Crystal, Space group, Case, Theory, Remark, Result, experiment
Zr2Co2PSb, R3m, "(11-20) surface, 4.2 Å film", DFT (PBEsol), doubtful: the gap is so narrow that the bands may be crossed or inverted, calculated smallest direct gap 0.242 eV, -
Si3GeSn2, P3m1, "neutral Va_Ge, 24-atom cell, from the pure elements", DFT (PBEsol), doubtful: it includes the strain energy of another functional's geometry, formation energy 1.75 eV, -
Ta-Mo-Co compound Ta3MoCo2, Fmm2, -, MACE-MPA-0 (machine-learned potential), -, volume 15.1 Å³/atom, -
Cr, Im-3m, "(001) surface, 9.9 Å film", MACE-MPA-0 (machine-learned potential), -, surface energy 3.44 J/m2, "Cr (bcc, Im-3m): mean surface energy = 2.2 J/m²"
HfTi3Si2Ge2, Fmmm, -, DFT (PBE), -, density of states within about 0.4 eV of the Fermi level 0.629 states/eV per atom, -
MoN (molybdenum nitride), P63/mmc, "Sn_Mo (site 2 of 2), 25% Sn", DFT (PBE), -, mean distance from the doped site to its 6 nearest neighbours 2.701 Å; change in volume per atom 14.95 %, -
MoWS2Te2, Pm, "nanosheet, 2 layers", PBE+D3(BJ), -, density of states within about 0.2 eV of the Fermi level 0.348 states/eV per atom, -
L21 InCu2Sc, -, "(110) surface, 4.5 Å film", DFT (PBEsol), -, mean distance to the nearest neighbour 2.658 Å; distance between the film's outermost nuclei 2.285 Å; shortest distance between two atoms 2.635 Å, -
La-Pt-In compound LaPt4In, F-43m, "neutral Va_Pt, 24-atom cell, from the pure elements", DFT (PBEsol), -, formation energy 1.94 eV, -
Hf3Ge2, P4/mbm, "neutral Hf vacancy (6-fold site), 30-atom cell, Hf-rich", MACE-MPA-0 (machine-learned potential), -, formation energy 3.04 eV, -
Bi3Se4 (bismuth selenide), R-3m, "nanosheet, 2 layers", r2SCAN+D4, -, cleavage energy 0.23 J/m2, -
Cu2As, P4/nmm, -, DFT-LDA, -, density of states within about 0.2 eV of the Fermi level 0.358 states/eV per atom, -
TaSi3C4, P-43m, -, BLYP, doubtful: it includes the strain energy of another functional's geometry, energy of mixing from SiC and TaC in the F-43m structure 327.0 meV/atom, -
GeSe, -, nanosheet, DFT (PBEsol), -, electron affinity 3.51 eV, -
AgInSe2, P4/nmm, "(100) surface, 7.8 Å film", DFT (PBEsol), doubtful: the gap is so narrow that the bands may be crossed or inverted, calculated smallest direct gap 0.496 eV, bulk AgInSe2 (I-42d): band gap = 1.2 eV
HfZr2CrN4 (hafnium zirconium chromium nitride), R3m, "Ni_Cr, 1 in 4", DFT (PBE), -, density of states within about 0.4 eV of the Fermi level 0.330 states/eV per atom; spin polarisation near the Fermi level -11.50 %; net spin moment of the cell 6.998 μB; largest spin moment on one atom 2.264 μB, -
PbCl2 (lead chloride), Fm-3m, "(110) surface, 9.8 Å film", DFT (PBEsol), -, surface energy 0.16 J/m2, -
Sc2Ge2S5, P-3m1, "sheet, 2 layers", rev-vdW-DF2, -, electron affinity 5.19 eV, -
AlB2-type VB2, P6/mmm, "Fe_V, 1 in 8", DFT (PBE), -, lattice constant a 2.999 Å; lattice constant c 3.031 Å; mean distance from the doped site to its 12 nearest neighbours 2.298 Å; change in volume per atom -0.219 %, -
pyrite-type RuTe2, -, "(001) surface, 9.7 Å film", DFT (PBE), -, ionization potential 4.76 eV, -
YSc3Al2N6 (yttrium scandium aluminum nitride), C2, -, DFT (PBE), -, mean electronic relative permittivity 9.081, -
wittichenite (BiCu3S3), -, -, DFT (PBEsol), doubtful: it includes the strain energy of another functional's geometry, formation energy -0.22 eV/atom, "formation enthalpy = -209.9 kJ/mol (298 K, EMF)"
CuPt-ordered InGaP2, R3m, "(11-20) surface, 8.0 Å film", r2SCAN meta-GGA, -, ionization potential 5.54 eV, -
Ge2SnSiO8, P1, -, MACE-MPA-0 (machine-learned potential), -, bulk modulus 18 GPa, -
TiHfPbSrO6, I-4, -, DFT-LDA, -, formation energy -3.25 eV/atom, -
InGaAl2O6 (indium gallium aluminum oxide), R3, "N_O (site 1 of 2), 8.33% N", DFT (PBEsol), -, net spin moment of the cell 1 μB; largest spin moment on one atom 0.484 μB, -
In2SeS, P3m1, "sheet, 1 layer", WC, -, calculated band gap 1.70 eV, -
ordered Ba0.5Sr0.5F2, P4/mmm, -, PBE0, doubtful: it includes the strain energy of another functional's geometry, energy of mixing from BaF2 and SrF2 in the Fm-3m structure 15.08 meV/atom, -
ZnO (zinc oxide), P42/mnm, "(100) surface, 11.1 Å film", WC, -, ionization potential 5.74 eV, ZnO (P63mc): ionisation energy = 7.92 eV
FePtSi4 (iron platinum silicide), R-3m, "neutral Va_Si (3-fold site), 24-atom cell", DFT (PBEsol), -, mean outward shift of the defect site's first shell of neighbours -0.035 Å; largest shift of a host atom 0.120 Å, -
Li-Ag-Cd compound Li2AgCd, F-43m, "(100) surface, 6.9 Å film", rev-vdW-DF2, -, work function 3.83 eV, -
Li9Bi2Sb, Immm, -, HSE06@PBE, -, calculated band gap 0.91 eV, -